Formula & System & Theory & Remark & Result \\
\hline
reaction HI* → H* + I* on Ru(0001) precovered with 1.9 chd per nm² & 1.59 nm² cell, chd: 1,3-cyclohexadiene & RPBE//rev-vdW-DF2 & any barrier to entering the layer is left out; the saddle is mainly another motion than the bond's breaking & transition-state energy referenced to the vapour-phase reactant 0.12 eV \\
elementary step HI* → H* + I* on Cl/Ir(111) (Cl precoverage 7.8 nm⁻²) & in-plane cell area 1.03 nm² & RPBE//rev-vdW-DF2 & the search may have missed a lower arrangement of the layer; any barrier to entering the layer is left out & transition-state energy referenced to the vapour-phase reactant 0.86 eV \\
the reaction (CH3)3CNH2* → (CH3)3CNH* + H* on Mo(110) precovered with 2.3 acac per nm² & 1.75 nm² cell, acac: acetylacetonate & rev-vdW-DF2 & this method missed its lab check on clean surfaces' barriers; the layer has a lower arrangement that the search missed; the barrier may be too high, as the path starts above the reactants' lowest state; any barrier to entering the layer is left out & transition-state energy referenced to the vapour-phase reactant 0.15 eV \\
reaction Rh(CH2CHCHCH2)(Cp)* → Rh(CH2CHCHCH)(Cp)* + H* on Rh(100) & - & RPBE//rev-vdW-DF2 & it probably has a faster way to split & transition-state energy referenced to the vapour-phase reactant -0.63 eV \\
reaction Ti(CH3)2Cp2* → Ti(CH2)(CH3)Cp2* + H* on Si-terminated C54-TiSi2(111) precovered with 8.8 Cl per nm² & in-plane cell area 1.82 nm² & r2SCAN+rVV10//rev-vdW-DF2 & the same calculation in rev-vdW-DF2 missed its lab check on clean surfaces' barriers; the barrier may be far too high, as the path may not begin at the reactant's lowest pose; the surface itself rearranges; counts from the reactant's rearranged layer; the top may be too high, as its layer is in a higher form than the reactant's; may include a further rebuilding of the surface; only an estimate, as no saddle converged & transition-state energy referenced to the vapour-phase reactant 2.36 eV \\
the reaction Si3H8* → SiH3SiHSiH3* + H* on Si-terminated tetragonal MoSi2(112) precovered with 14.5 F per nm² & 1.24 nm² cell & rev-vdW-DF2 & this method missed its lab check on clean surfaces' barriers; the layer has a lower arrangement that the search missed; the surface itself rearranges; counts from the reactant's rearranged layer; may include a further rebuilding of the surface & transition-state energy referenced to the vapour-phase reactant 0.67 eV; ΔE$_{TS}$ relative to the clean surface (gas-phase reference for both) 0.83 eV \\
NbBr$_5$* → NbBr$_4$* + Br* on Si-terminated NbSi$_2$(10$\bar{1}$2) with 13.7 Si/nm² preadsorbed & in-plane cell area 1.53 nm² & optB88-vdW//rev-vdW-DF2 & the same calculation in rev-vdW-DF2 missed its lab check on clean surfaces' barriers; the layer has a lower arrangement that the search missed; the barrier may be too high, as the path starts above the reactants' lowest state; the surface itself rearranges & transition-state energy referenced to the vapour-phase reactant -1.49 eV \\
the reaction NiCp(NO)* → Ni(NO)* + (Cp)* on Ni/Si-terminated NiSi(111) precovered with 5.2 CH3 per nm² & 1.16 nm² cell & rev-vdW-DF2 & this method missed its lab check on clean surfaces' barriers; the layer rearranges into a higher form than its reference, and a lower one may exist; a lower path may have been missed & transition-state energy referenced to the vapour-phase reactant 0.98 eV \\